First-principles data

Au8Ag3In2 (Cmmm) by DFT-PBEsol (remark: doubtful) => density of states within about 0.4 eV of the Fermi level 0.304 states/eV per atom
VNi$_2$Si$_3$ (No. 160), As replacing Si (site 2 of 3), 1 of 12 replaced by DFT (LDA) => density of states within about 0.4 eV of the Fermi level 0.530 states/eV per atom
CaPtPb$_2$O$_6$ (No. 65), neutral vacancy on the Pb sublattice, 30-site supercell by r2SCAN+SOC => density of states within about 0.4 eV of the Fermi level 0.409 states/eV per atom
TaMo2S3Se3 (Cm), neutral Se vacancy (site 2 of 3), 27-atom cell by DFT (LDA) => density of states within about 0.4 eV of the Fermi level 0.419 states/eV per atom
WCo$_2$Ni (No. 123) by DFT-PBEsol (remark: doubtful: the average over energy may be far from the value at the Fermi level itself, and can even change the other way) => density of states within about 0.4 eV of the Fermi level 0.832 states/eV per atom
Hf$_3$Zr$_3$In (No. 176), neutral B interstitial defect, 28-site supercell by DFT-PBEsol => density of states within about 0.4 eV of the Fermi level 0.968 states/eV per atom
Y$_2$RhGa$_6$ (No. 147) by hybrid DFT (HSE06) => density of states within about 0.4 eV of the Fermi level 0.450 states/eV per atom
double perovskite NaLaFeWO$_6$, Zr replacing La, 1 of 4 replaced by r2SCAN+rVV10 => density of states within about 0.4 eV of the Fermi level 0.165 states/eV per atom, spin polarisation near the Fermi level -96.23 %, net spin moment of the cell 15 μB, largest spin moment on one atom 3.532 μB